Task: estimate the DD-PBE0 on HSE06 geometries result for Mg on Si's site next to vanadium (V, which isn't a vacancy) on Si's site in 4H-SiC in P63mc (4H polytype, charge -2, spin 1/2, on the quasi-cubic site of Si and the quasi-cubic site of Si, about C1 symmetry, nucleus: Si with 4 C at 1.81 to 1.90 Å, 3.1 Å from the atom with the most spin) (remark: the isotropic part lacks core polarization).
Answer: isotropic ²⁹Si hyperfine coupling a -28.6 MHz and axial ²⁹Si hyperfine coupling b (A∥ = a + 2b) -1.75 MHz

Task: estimate the PBEsol on HSE06 geometries result for Pt on Si's site next to Se on Si's site in diamond cubic Si in Fd-3m (charge +1, spin 1/2, about C1 symmetry, nucleus: Si with 4 Si at 2.35 to 2.36 Å, 5.97 Å from the atom with the most spin) (remark: sensitive to the k-mesh; rough, as it's sensitive to the k-mesh; the isotropic part lacks core polarization).
Answer: isotropic ²⁹Si hyperfine coupling a -8.02 MHz and axial ²⁹Si hyperfine coupling b (A∥ = a + 2b) -2.00 MHz